Simulation summary

When an I atom (bonded to Hf) of intact adsorbed HfI4 on pristine (-111) facet of m-ZrO2 (surface coverage 0.75 nm⁻²) is calculated with r2SCAN+rVV10, the I–Hf bond length is 2.74 angstrom and the Δz above the uppermost heavy atom of the adsorbate-free surface is 3.9 angstrom.